Crystal, Case, Theory, Remark, Mean length of the stretching bonds [Å]
α-cristobalite SiO2(101) with 4.9 single silanols per nm², "band of the symmetric N-C stretch of CH3 bonded to N (the lower in wavenumber of 2 such; one mode per cell) at the reacting site after the step Hf-O-H* + SiH(NMe2)3 → Hf-O-SiH(NMe2)2* + HNMe2 (earlier: HfCl4 binds at O-H and loses Cl as HCl, then H2O replaces the grafted group's Cl with OH, releasing HCl (three times)), 1.6 nm² cell", rev-vdW-DF2, the product may have lower forms, 1.478